DFT results

When Y₂MnS₄ in Cmc2₁ is calculated with r²SCAN, the enthalpy of formation is -2.01 eV atom⁻¹. When SrGa₂Se₄ in Cccm is calculated with r2SCAN+rVV10, the enthalpy of formation is -1.23 eV atom⁻¹. We ran r2SCAN+rVV10 on Au₃Ta₇O₁₉ in P6₃/m and found that its enthalpy of formation is -2.60 eV atom⁻¹. We ran optB86b-vdW on Si2Se in Pmmn and found that its enthalpy of formation is -0.06 eV atom⁻¹. When SrHg₂Sn₂ in C2/m is calculated with r2SCAN+rVV10, the enthalpy of formation is -0.42 eV atom⁻¹. We ran r²SCAN on CdTi₃N₂ in P6₃/mmc and found that its enthalpy of formation is -1.39 eV atom⁻¹. When TiV3Zn2C2 in P3m1 is calculated with r²SCAN, the enthalpy of formation is -0.47 eV atom⁻¹. We ran r2SCAN+rVV10 on SiSeS in P2₁/c and found that its enthalpy of formation is -0.63 eV atom⁻¹. We ran r²SCAN on Ba2PdGa7 in P4mm and found that its enthalpy of formation is -0.56 eV atom⁻¹. When Ag2SiS3 in P21/c is calculated with HSE, the enthalpy of formation is -0.48 eV atom⁻¹. When W₃Al in Pm3̄n is calculated with r²SCAN, the enthalpy of formation is -0.08 eV atom⁻¹. When YNiAl₂ in Cmcm is calculated with r²SCAN, the enthalpy of formation is -0.68 eV atom⁻¹.